compound; system; theory; remark; stable charge state at the VBM of amorphous InGaZn4O7 [e]; charge state of lowest formation energy at the conduction band minimum of amorphous InGaZn4O7 [e]
V_O with 2 added H near the a-Al2O3/a-InGaZn4O7 interface; depth in a-Al2O3 = 1.9 Å, relative to interface 1; HISS; "one site in one model; shallow levels aren't counted; the passivant doesn't stay bonded at the defect; its depth differs with its charge"; 4; 2
N_O-H complex near the a-HfO2/a-InGaZn4O7 interface; depth in a-InGaZn4O7 = 6.7 Å, relative to interface 1; r2SCAN; "one site in one model; shallow levels aren't counted; the passivant doesn't stay bonded at the defect; includes a wider rearrangement of the stack; its depth differs with its charge"; 4; 0.00